Formula & Symmetry & Method & Remark & Highest phonon wavenumber at q = 0 (without LO–TO splitting) [1/cm] \\
\hline
RuAl2 & Fm-3m & SevenNet-l3i5 (machine-learned potential) & without LO-TO splitting & 251 \\
InV$_{2}$Hf$_{3}$ & Cmmm & r²SCAN & without LO-TO splitting & 215 \\